First-principles data

Formula & Space group & Case & Functional & Remark & Surface energy [J/m2] \\
\hline
ScBN$_2$ & #156 & (11$\bar{2}$0) slab, 4.6 Å film & DFT-LDA & doubtful: it includes the strain energy of another functional's geometry & 0.07 \\
CaMn$_2$Sb$_2$ & #164 & (11$\bar{2}$0) slab, 6.3 Å film & SevenNet-l3i5 (machine-learned potential) & not the ground state & 0.52 \\
Co$_2$Cu$_2$Al & #166 & (10$\bar{1}$1) slab, 8.8 Å film & HSEsol & doubtful: it includes the strain energy of another functional's geometry & -0.34 \\
barium fluorosilicate & #166 & (11$\bar{2}$0) slab, 7.2 Å film & r2SCAN meta-GGA & - & 0.33 \\
CsICl$_6$ & #166 & (11$\bar{2}$0) slab, 10.0 Å film & r²SCAN+SOC & doubtful: it includes the strain energy of another functional's geometry & 0.04 \\
Ni$_2$AgSn$_4$ & #166 & (0001) slab, 8.8 Å film & PET-OMat-S (machine-learned potential) & - & 0.76 \\
La5As4S & I4/mmm & (110) surface, 6.1 Å film & TM & doubtful: it includes the strain energy of another functional's geometry & 0.73 \\
BeGeSb$_2$ & #122 & (110) slab, 4.1 Å film & r2SCAN meta-GGA & - & 0.63 \\
PbClBr & #62 & (110) slab, 7.8 Å film & BLYP & doubtful: it includes the strain energy of another functional's geometry & 0.02 \\
NaC & Immm & (010) surface, 10.8 Å film & HSE06 hybrid DFT & - & 0.52 \\
La$_2$Sc$_2$Bi$_2$P & #139 & (100) slab, 4.8 Å film & DFT (PBEsol) & - & 0.85 \\
RbGaPH & #156 & (11$\bar{2}$0) slab, 5.9 Å film & PET-MAD-S 1.6 (machine-learned potential) & - & 0.45 \\
Ca$_2$MgIn$_6$ & #164 & (10$\bar{1}$0) slab, 11.1 Å film & HSE06 hybrid DFT & doubtful: it includes the strain energy of another functional's geometry & 0.53 \\
LaPtGe$_2$ & #63 & (001) slab, 4.4 Å film & HISS & doubtful: it includes the strain energy of another functional's geometry & 1.20 \\
Hf3CuC & Cmcm & (110) surface, 12.6 Å film & DFT (PBEsol) & - & 2.50 \\
Ru$_4$Ir & #166 & (10$\bar{1}$1) slab, 9.2 Å film & DFT-LDA & doubtful: it includes the strain energy of another functional's geometry & 3.77 \\
Au$_3$InSbBi & #11 & (100) slab, 14.8 Å film & HSE06 hybrid DFT & doubtful: it includes the strain energy of another functional's geometry & 0.37 \\
BaAu$_2$SnS$_4$ & #23 & (010) slab, 7.7 Å film & SevenNet-l3i5 (machine-learned potential) & - & 0.03 \\
Ag$_3$Cu$_2$ & #166 & (10$\bar{1}$1) slab, 12.0 Å film & vdW-DF3-opt1 & doubtful: it includes the strain energy of another functional's geometry & 1.24 \\
Co$_3$PtNi$_2$ & #12 & (100) slab, 11.4 Å film & r2SCAN meta-GGA & - & 2.16 \\
BeCN$_2$ & #122 & (110) slab, 10.9 Å film & DFT-LDA & doubtful: it includes the strain energy of another functional's geometry & 0.59 \\
SnPtGe & #216 & (110) slab, 4.4 Å film & r2SCAN meta-GGA & - & 0.74 \\
FeSi2 & Fm-3m & (110) surface, 5.7 Å film & DFT (PBEsol) & - & 1.77 \\
ordered Hg$_{0.2}$Zn$_{0.8}$Te & #44 & (100) slab, 8.7 Å film & HSE03 & doubtful: it includes the strain energy of another functional's geometry & 0.23 \\